Simulation summary

## Li3NbO4 [#13], Pb atom occupying a Li lattice site (Pb_Li) (site 2 of 3), substitution level 1/12
LDA results
remark: doubtful: it includes the strain energy of another functional's geometry
substitutional energy: 6.31 eV

## Ga2Sc5Si [#69]
r2SCAN+D3(BJ)-ATM results
D(E) averaged from about 0.4 eV below to about 0.4 eV above EF: 0.989 states/eV per atom

## Ag17Cu3 [#1], Cd atom occupying an Ag lattice site (Cd_Ag) (site 13 of 17), substitution level 1/34
OFR2 results
remark: doubtful: it includes the strain energy of another functional's geometry
substitutional energy: -0.17 eV

## Al5Co2Ti [#10]
PBEsol results
V/N: 13.6 Å³/atom

## Mo2P3 [P-6m2], neutral P vacancy (4-fold site), 35-atom cell, P-rich
r2SCAN results
energy of formation: 3.25 eV

## Al3HfNiRh2Zr2 [#8], neutral Rh-site vacancy (V_Rh), 27-atom simulation cell, with respect to the elemental phases
r2SCAN+SOC results
remark: doubtful: it includes the strain energy of another functional's geometry
energy of formation: 2.78 eV

## TiWSi4 [C2/m]
r2SCAN results
V/N: 14.2 Å³/atom

## Mo3Te4 [R-3], P substituting for Te (3-fold site), 1 in 16
SevenNet-0 (machine-learned potential) results
substitutional energy: 0.24 eV

## Sn2TaTi3 [#164], neutral Ta-site vacancy (V_Ta), 54-atom simulation cell, with respect to the elemental phases
SevenNet-0 (machine-learned potential) results
energy of formation: 0.73 eV

## O5V2 [#12], sheet, 1L nanosheet
optB86b-vdW results
E_vac − E_VBM: 8.87 eV

## MgSc2Se(11-20) [#166], thickness t = 7.2 Å
HSE06 results
computed energy band gap: 0.00 eV

## BaGaHSn(11-20) [#156], thickness t = 4.5 Å
HSE06 results
computed energy band gap: 0.81 eV

## CuTi3 [#123]
HSE06 results
D(E) averaged from about 0.2 eV below to about 0.2 eV above EF: 0.483 states/eV per atom
average Fermi velocity: 2.980 10⁵ m/s

## β1-Ni3Si, Pt atom occupying a Si lattice site (Pt_Si), substitution level 1/8
AM05 results
D(E) averaged from about 0.4 eV below to about 0.4 eV above EF: 0.939 states/eV per atom

## Pt3S5Se5Ti2 [#156], neutral S-site vacancy (V_S) (site 2 of 5), simulation box of 45 atoms
rVV10 results
D(E) averaged from about 0.4 eV below to about 0.4 eV above EF: 0.401 states/eV per atom

## FeCoPt2O6 [Cmmm]
LDA+SOC results
computed energy band gap: 0.00 eV

## Sc8As2SeS5 [Immm]
r2SCAN results
mass per unit volume: 4.117 g/cc
avg. NN distance rNN: 2.641 Å
unit-cell parameter a: 7.528 Å
cell length b: 7.534 Å
c-axis length: 10.65 Å
average nearest-neighbor distance around Se (CN = 6): 2.716 Å

## Ba2IrO4 [#139], Sc atom occupying an Ir lattice site (Sc_Ir), substitution level 1/5
PBEsol results
substitutional energy: -8.24 eV

## Ag4Al5(1 0 0) [#2], thickness t = 16.1 Å
HSE12 results
computed energy band gap: 0.00 eV

## Sc5Se4S [I4/m], neutral S-on-Se antisite, 30-atom cell
PBEsol results
remark: doubtful: the average over energy may be far from the value at the Fermi level itself, and can even change the other way
D(E) averaged from about 0.4 eV below to about 0.4 eV above EF: 0.523 states/eV per atom

## Al2LaY4, (11-20) film, ~8 Å thick, indexed on the ordered crystal's axes, outermost Al replaced by Cd
HSE06 results
computed energy band gap: 0.00 eV

## GaInSe3 [#36]
TM results
remark: doubtful: it includes the strain energy of another functional's geometry
E_form: -0.57 eV atom⁻¹

## CsKMgPb [P21/m], Rb substituting for Cs, 12.5% Rb
r2SCANh results
computed widest DOS gap near the Fermi level EF: 0.612 eV
computed HOMO-LUMO gap: 0.612 eV

## CdHg2Te3 [#9]
HISS results
computed direct band gap: 0.722 eV